Cu (space group Fm-3m), H-S pair (interstitial H and S on Cu's site), 108-site supercell | PBEsol on rescaled r²SCAN geometries (remark: not checked against measurements) | binding energy Eb in the most energetically favorable arrangement identified (positive values indicate attraction): 0.007 eV